Relaxed structures from a DFT study of Cu on In's site at the In core of the perfect 60° dislocation in InP (F-43m)

They can include metastable forms and reference structures, such as a clean host or a free molecule. Learned potentials proposed many of the starting structures, and made any amorphous part.

The defect in the dipole's cell (CuIn287P288, charge -2), relaxed in r2SCAN:
576
Lattice="19.6787 -20.5315 -0.9592 23.5939 20.5315 0.4259 0 0 16.707" pbc="T T T"
P 25.799 -0.455 -0.332
In 28.161 0.47 -0.29
P 23.943 -3.841 -0.064
In 19.057 -2.974 -0.069
P 16.715 -3.881 0.039
In 26.358 -2.972 -0.048
P 21.717 -7.255 0.123
P 29.091 -7.184 0.136
In 24.124 -6.4 0.091
P 31.563 -3.564 0.093
P 21.51 -17.534 0.21
In 23.966 -16.658 0.203
P 24.136 -14.09 0.223
In 26.582 -13.253 0.228
P 26.644 -10.668 0.19
In 21.778 -9.815 0.2
In 29.079 -9.791 0.214
In 16.909 -6.421 0.208
In 31.515 -6.201 0.191
P 11.42 -0.632 0.236
In 16.781 -16.693 0.278
P 16.943 -14.133 0.342
In 19.336 -13.247 0.265
P 19.38 -10.688 0.262
In 14.62 -9.854 0.401
P 14.553 -7.322 0.41
In 34.167 -2.844 0.416
P 12.244 -10.722 0.539
In 12.064 -3.086 0.454
In 9.826 -6.62 0.644
P 42.138 -0.469 0.571
In 37.331 0.438 0.665
P 7.411 -7.333 0.768
P 9.804 -4.129 0.801
P 34.818 -0.351 0.784
P 37.978 2.947 0.784
In 5.352 -2.935 0.932
In 35.848 7.287 0.899
In 33.429 4.034 0.972
P 33.439 6.552 1.012
P 6.029 -0.446 1.14
In 1.31 0.464 1.099
P 31.198 2.925 1.132
In 31.016 10.679 1.111
In 8.563 0.384 1.163
P 9.209 2.899 1.192
In 28.666 7.349 1.18
P 28.617 9.877 1.21
In 11.794 3.61 1.277
P 11.773 6.257 1.254
P 26.316 6.412 1.308
In 14.189 7.215 1.318
P 14.208 9.829 1.254
P 21.487 9.811 1.342
In 16.646 10.676 1.321
In 23.887 10.689 1.31
P 23.949 13.248 1.346
P 16.727 13.256 1.321
In 26.344 14.148 1.301
P 16.86 2.956 1.442
In 26.477 3.857 1.382
P 19.118 6.389 1.382
In 21.526 7.247 1.373
In 19.172 14.096 1.363
P 19.4 16.655 1.426
P 26.54 16.699 1.395
In 21.854 17.543 1.435
P 14.924 -0.555 1.468
P 24.116 2.96 1.474
In 19.272 3.822 1.473
In 17.268 0.404 1.63
P 22.157 -0.464 1.715
In 24.526 0.422 1.701
P 29.512 -0.303 1.774
P 20.287 -3.849 2.04
In 22.672 -2.987 1.999
P 27.703 -3.777 2.064
In 15.504 -3.006 2.109
In 30.137 -2.773 2.115
P 25.383 -7.236 2.189
In 20.491 -6.4 2.205
In 27.805 -6.348 2.205
In 20.344 -16.663 2.305
P 20.522 -14.103 2.347
In 22.937 -13.231 2.313
P 22.994 -10.665 2.289
P 30.279 -10.718 2.315
In 25.416 -9.808 2.271
P 18.112 -7.277 2.296
P 32.731 -7.154 2.299
Cu 31.242 0.975 2.309
P 17.93 -17.572 2.352
In 15.796 -13.242 2.441
In 18.188 -9.825 2.354
In 35.203 -6.375 2.444
P 15.808 -10.699 2.477
In 13.361 -6.484 2.512
P 13.224 -3.962 2.52
P 35.394 -3.808 2.482
In 11.045 -9.919 2.643
In 37.902 -2.989 2.559
P 11.015 -7.407 2.714
P 38.574 -0.489 2.665
In 41.008 0.429 2.659
In 6.285 -6.445 2.876
In 8.773 -3.177 2.918
In 33.737 0.721 2.943
In 36.923 3.907 2.89
P 6.372 -3.908 3.001
P 34.546 3.158 3.042
P 37.009 6.441 2.973
In 29.993 3.979 3.119
In 32.241 7.357 3.108
P 2.435 -0.426 3.19
In 4.905 0.463 3.225
P 5.473 2.993 3.25
P 29.863 6.513 3.23
P 32.216 9.878 3.181
P 9.52 -0.732 3.283
In 7.985 3.798 3.277
P 8.104 6.384 3.28
In 10.569 7.194 3.329
In 27.45 10.716 3.316
In 13.006 10.759 3.327
In 13.559 0.257 3.432
P 13.138 2.841 3.388
P 15.452 6.371 3.424
In 25.126 7.271 3.398
P 17.862 9.811 3.417
P 25.069 9.826 3.391
In 20.284 10.667 3.432
P 27.481 13.259 3.377
In 22.778 14.112 3.443
P 27.68 2.986 3.452
In 15.557 3.783 3.499
P 22.74 6.393 3.463
In 17.878 7.235 3.461
P 20.362 13.233 3.451
P 23.005 16.67 3.519
In 25.424 17.589 3.495
P 20.522 2.968 3.581
In 22.91 3.834 3.551
In 28.077 0.437 3.715
P 18.548 -0.455 3.762
P 25.732 -0.474 3.822
In 20.926 0.424 3.776
P 23.939 -3.847 4.112
In 19.058 -2.973 4.108
In 26.355 -2.977 4.11
P 16.716 -3.88 4.216
P 31.605 -3.543 4.247
P 21.714 -7.257 4.3
P 29.1 -7.174 4.308
In 24.121 -6.403 4.265
P 21.51 -17.535 4.388
In 23.966 -16.658 4.38
P 24.137 -14.089 4.4
In 26.583 -13.251 4.404
In 19.339 -13.244 4.441
P 19.38 -10.687 4.439
P 26.647 -10.664 4.366
In 21.778 -9.816 4.376
In 29.082 -9.784 4.389
In 16.911 -6.418 4.385
In 31.527 -6.181 4.359
P 11.419 -0.633 4.412
In 16.793 -16.686 4.452
P 16.948 -14.13 4.517
In 14.624 -9.849 4.577
P 14.555 -7.317 4.587
In 12.063 -3.086 4.63
In 34.243 -2.833 4.563
P 12.247 -10.708 4.716
In 9.825 -6.621 4.82
P 42.122 -0.46 4.757
P 35.073 -0.393 4.817
In 37.487 0.421 4.767
P 7.41 -7.336 4.946
P 9.803 -4.13 4.978
P 38.003 2.948 4.954
In 5.352 -2.935 5.109
In 31.55 0.746 5.137
In 33.436 4.091 5.132
In 35.852 7.305 5.073
P 33.436 6.599 5.191
P 6.032 -0.447 5.319
In 8.565 0.385 5.34
In 1.3 0.463 5.283
P 31.072 3.253 5.265
In 28.684 7.315 5.342
In 31.015 10.675 5.286
P 9.211 2.899 5.37
P 11.774 6.258 5.43
P 14.209 9.831 5.431
P 28.624 9.852 5.385
In 11.795 3.611 5.454
In 26.485 3.864 5.514
P 26.32 6.415 5.481
In 14.19 7.216 5.495
In 21.527 7.247 5.548
P 21.487 9.811 5.519
In 16.646 10.681 5.5
In 23.888 10.687 5.487
P 23.95 13.247 5.524
P 16.723 13.262 5.499
In 19.169 14.099 5.542
In 26.344 14.149 5.477
P 14.924 -0.555 5.645
P 16.86 2.956 5.62
P 24.127 2.962 5.648
P 19.119 6.389 5.559
P 19.396 16.66 5.608
P 26.54 16.7 5.572
In 21.85 17.55 5.614
In 19.272 3.823 5.651
P 29.375 -0.384 5.826
In 17.267 0.404 5.807
P 22.172 -0.458 5.901
In 24.547 0.426 5.891
P 20.288 -3.848 6.217
P 27.695 -3.789 6.235
In 22.674 -2.984 6.173
In 30.134 -2.829 6.25
In 15.504 -3.005 6.286
In 25.416 -9.81 6.447
P 25.381 -7.239 6.364
In 20.491 -6.399 6.382
In 27.805 -6.359 6.378
P 17.932 -17.572 6.53
In 20.346 -16.663 6.484
P 20.522 -14.103 6.524
In 22.938 -13.231 6.49
P 22.994 -10.665 6.466
P 30.279 -10.717 6.49
In 18.185 -9.828 6.531
P 18.112 -7.279 6.473
P 32.731 -7.151 6.471
In 15.787 -13.251 6.614
In 35.202 -6.369 6.625
P 15.805 -10.707 6.652
In 13.362 -6.482 6.689
P 13.224 -3.96 6.697
P 35.389 -3.798 6.674
In 37.897 -2.981 6.74
In 11.047 -9.915 6.821
In 33.788 0.61 6.846
P 11.016 -7.404 6.892
P 38.561 -0.48 6.875
In 41.001 0.429 6.862
In 36.886 3.883 7.041
In 6.285 -6.446 7.052
In 8.773 -3.177 7.096
P 37 6.423 7.14
P 6.371 -3.908 7.179
P 34.509 3.087 7.174
In 32.247 7.37 7.297
P 2.435 -0.428 7.368
In 4.904 0.463 7.402
P 5.474 2.993 7.427
In 29.933 4.006 7.375
P 29.865 6.534 7.438
P 32.216 9.888 7.364
P 9.52 -0.732 7.461
In 7.985 3.799 7.453
P 8.104 6.385 7.457
In 10.569 7.195 7.505
In 27.452 10.714 7.483
In 13.006 10.762 7.502
In 13.559 0.258 7.609
P 13.139 2.842 7.565
P 27.644 3.014 7.636
P 15.454 6.372 7.601
P 22.741 6.394 7.64
In 17.879 7.236 7.638
In 25.127 7.269 7.573
P 17.863 9.812 7.594
P 25.071 9.824 7.568
In 20.285 10.667 7.609
P 20.362 13.233 7.628
P 27.482 13.256 7.55
In 22.779 14.112 7.62
In 15.558 3.784 7.677
In 22.915 3.837 7.722
P 23.004 16.67 7.695
In 25.424 17.587 7.673
P 20.527 2.968 7.757
P 18.547 -0.456 7.939
In 28.175 0.515 7.876
P 25.824 -0.446 7.996
In 20.925 0.424 7.952
P 23.948 -3.836 8.287
In 19.058 -2.973 8.285
In 26.363 -2.968 8.283
In 24.126 -6.396 8.439
P 16.716 -3.881 8.393
P 31.576 -3.554 8.422
P 26.646 -10.667 8.543
P 21.719 -7.252 8.476
P 29.095 -7.182 8.484
In 31.521 -6.198 8.534
P 21.512 -17.535 8.566
In 16.781 -16.69 8.619
In 23.968 -16.658 8.558
P 24.137 -14.09 8.577
In 26.583 -13.253 8.581
In 19.336 -13.245 8.616
P 19.38 -10.686 8.615
In 21.779 -9.813 8.552
In 29.081 -9.791 8.565
In 16.909 -6.42 8.561
P 11.418 -0.631 8.59
P 16.943 -14.132 8.692
In 34.196 -2.851 8.746
In 14.621 -9.854 8.752
P 14.554 -7.322 8.763
In 12.063 -3.085 8.808
P 12.244 -10.719 8.891
P 42.134 -0.467 8.942
In 37.38 0.437 8.931
In 9.826 -6.619 8.998
P 34.89 -0.353 8.958
P 7.411 -7.331 9.124
P 37.978 2.95 9.116
P 9.804 -4.128 9.156
In 35.851 7.291 9.242
In 5.351 -2.936 9.286
In 33.456 4.043 9.277
P 33.44 6.558 9.361
P 6.027 -0.447 9.498
In 8.561 0.384 9.518
In 1.306 0.464 9.462
P 9.209 2.899 9.547
P 31.085 3.213 9.477
In 28.667 7.348 9.53
In 31.017 10.682 9.468
In 11.794 3.61 9.63
P 11.773 6.258 9.607
P 14.208 9.832 9.606
P 28.619 9.875 9.567
In 26.463 3.867 9.723
P 19.12 6.39 9.737
P 26.316 6.417 9.664
In 14.189 7.217 9.671
In 21.529 7.247 9.727
P 21.489 9.811 9.698
In 16.646 10.68 9.676
In 23.891 10.686 9.664
P 23.95 13.246 9.701
P 16.725 13.261 9.675
In 19.17 14.099 9.719
In 26.346 14.142 9.654
P 26.54 16.695 9.75
P 14.926 -0.554 9.822
P 16.864 2.957 9.797
P 24.115 2.957 9.828
In 19.277 3.824 9.828
P 19.396 16.659 9.784
In 21.851 17.546 9.791
In 17.27 0.405 9.985
In 24.561 0.424 10.045
P 22.184 -0.458 10.069
P 29.32 -0.416 10.061
P 20.29 -3.846 10.393
P 27.688 -3.795 10.414
In 22.676 -2.984 10.35
In 31.411 0.876 10.373
P 25.379 -7.239 10.541
In 15.505 -3.005 10.463
In 30.135 -2.878 10.455
P 22.992 -10.666 10.642
In 25.415 -9.812 10.623
P 18.114 -7.276 10.649
P 32.729 -7.152 10.649
In 20.493 -6.398 10.558
In 27.803 -6.368 10.556
P 17.922 -17.573 10.698
In 20.34 -16.664 10.656
P 20.519 -14.104 10.699
In 22.935 -13.232 10.665
P 30.279 -10.719 10.668
In 18.188 -9.825 10.708
In 15.796 -13.243 10.792
P 15.808 -10.701 10.829
In 35.201 -6.371 10.798
P 35.386 -3.796 10.842
In 13.363 -6.484 10.866
P 13.225 -3.961 10.874
In 37.898 -2.982 10.915
In 11.049 -9.917 10.997
P 38.518 -0.469 11.018
In 40.975 0.43 11.019
P 11.017 -7.406 11.068
In 6.284 -6.445 11.231
In 34.03 0.67 11.168
In 36.935 3.908 11.226
In 8.773 -3.177 11.273
P 37.007 6.44 11.32
P 6.371 -3.909 11.356
P 34.546 3.157 11.366
In 32.261 7.359 11.468
P 32.22 9.879 11.537
P 9.521 -0.733 11.637
P 2.428 -0.427 11.553
In 4.9 0.462 11.582
P 5.472 2.993 11.605
In 7.984 3.798 11.631
In 29.921 4.061 11.576
P 8.103 6.383 11.634
P 29.862 6.571 11.618
P 13.139 2.842 11.741
In 10.569 7.193 11.682
P 25.071 9.822 11.748
In 27.452 10.711 11.675
In 13.006 10.758 11.679
P 27.482 13.254 11.732
In 13.559 0.258 11.785
P 27.651 3.008 11.824
P 15.453 6.373 11.776
P 22.743 6.39 11.819
In 17.878 7.237 11.814
In 25.128 7.268 11.76
P 17.861 9.814 11.772
In 20.284 10.669 11.785
P 20.36 13.236 11.807
In 22.778 14.114 11.797
In 25.422 17.588 11.848
P 20.529 2.967 11.936
In 15.558 3.784 11.852
In 22.918 3.833 11.911
P 23.001 16.671 11.875
P 18.557 -0.453 12.114
In 20.938 0.423 12.127
In 28.093 0.494 12.128
P 25.767 -0.469 12.185
P 23.942 -3.843 12.466
In 19.06 -2.972 12.462
In 26.359 -2.984 12.472
In 24.123 -6.402 12.619
P 16.717 -3.88 12.569
P 31.579 -3.561 12.615
P 21.5 -17.536 12.742
In 23.96 -16.66 12.734
P 26.644 -10.668 12.72
In 21.778 -9.815 12.73
In 29.08 -9.794 12.744
P 21.716 -7.254 12.653
P 29.093 -7.184 12.664
In 16.91 -6.419 12.738
In 31.522 -6.209 12.718
In 16.797 -16.687 12.8
P 24.133 -14.091 12.754
In 26.58 -13.255 12.758
In 19.339 -13.244 12.794
P 19.38 -10.686 12.792
P 11.419 -0.633 12.765
P 16.947 -14.13 12.87
In 14.621 -9.853 12.93
P 14.555 -7.321 12.94
In 34.209 -2.883 12.933
In 12.063 -3.087 12.984
P 12.245 -10.718 13.069
P 42.088 -0.454 13.12
In 37.453 0.429 13.141
In 9.826 -6.622 13.175
P 34.995 -0.412 13.22
P 7.411 -7.338 13.3
P 9.804 -4.131 13.332
P 37.999 2.952 13.3
In 35.851 7.292 13.426
In 5.353 -2.935 13.463
In 33.442 4.049 13.486
P 33.438 6.563 13.544
In 1.278 0.463 13.639
In 31.018 10.673 13.643
P 6.034 -0.448 13.671
In 8.566 0.385 13.694
P 9.211 2.899 13.723
P 31.075 3.213 13.655
In 28.677 7.322 13.743
In 11.796 3.611 13.807
P 11.774 6.258 13.784
P 26.319 6.409 13.847
In 14.19 7.217 13.848
P 14.208 9.832 13.784
P 28.623 9.857 13.753
In 23.887 10.687 13.84
In 26.344 14.149 13.828
In 26.49 3.86 13.934
P 19.118 6.388 13.911
In 21.526 7.247 13.902
P 21.487 9.81 13.871
In 16.645 10.685 13.854
P 23.951 13.246 13.876
P 16.72 13.27 13.856
In 19.167 14.105 13.897
P 26.541 16.699 13.924
P 14.924 -0.556 13.996
P 16.86 2.956 13.972
P 24.131 2.96 14.013
In 19.271 3.822 14.003
P 19.388 16.669 13.966
In 21.844 17.552 13.969
In 17.268 0.403 14.157
P 22.182 -0.456 14.254
P 29.305 -0.414 14.269
In 24.56 0.426 14.256
In 22.675 -2.983 14.53
In 31.41 0.863 14.542
P 20.29 -3.846 14.57
P 27.685 -3.796 14.599
In 15.504 -3.006 14.639
In 30.13 -2.871 14.645
P 25.377 -7.241 14.719
In 20.493 -6.398 14.736
In 27.801 -6.368 14.736
In 20.337 -16.665 14.838
In 22.934 -13.233 14.843
P 22.992 -10.667 14.819
P 30.278 -10.719 14.846
In 25.414 -9.813 14.801
P 18.114 -7.276 14.826
P 32.728 -7.154 14.833
P 17.918 -17.575 14.886
P 20.518 -14.105 14.877
In 18.189 -9.824 14.885
In 15.798 -13.242 14.971
P 15.808 -10.7 15.007
In 13.362 -6.485 15.042
In 35.198 -6.368 14.986
P 35.375 -3.791 15.048
P 13.224 -3.962 15.05
In 37.888 -2.979 15.102
In 11.047 -9.92 15.176
P 11.016 -7.408 15.245
In 40.955 0.43 15.227
P 38.488 -0.464 15.269
In 6.285 -6.445 15.405
In 8.774 -3.177 15.449
In 34.009 0.679 15.352
In 36.94 3.909 15.406
P 6.372 -3.908 15.532
P 37.011 6.441 15.499
P 34.558 3.158 15.55
P 2.435 -0.428 15.713
In 32.252 7.356 15.654
P 32.218 9.876 15.715
P 9.522 -0.732 15.814
In 4.904 0.463 15.751
P 5.472 2.993 15.779
In 7.984 3.798 15.806
P 8.103 6.384 15.81
P 29.878 6.504 15.813
In 27.446 10.724 15.843
P 13.139 2.841 15.918
In 30 3.971 15.869
In 10.569 7.193 15.859
In 25.122 7.27 15.936
P 17.862 9.811 15.945
P 25.068 9.825 15.922
In 13.006 10.757 15.858
P 27.48 13.264 15.905
In 13.56 0.257 15.961
P 27.682 2.985 16.02
In 15.557 3.783 16.029
P 15.452 6.371 15.953
P 22.737 6.392 15.993
In 17.878 7.235 15.99
In 20.284 10.667 15.96
P 20.363 13.232 15.978
In 22.779 14.112 15.971
P 23.005 16.67 16.044
In 25.425 17.587 16.024
P 20.522 2.967 16.11
In 22.91 3.835 16.084
P 18.543 -0.457 16.288
In 20.919 0.423 16.3
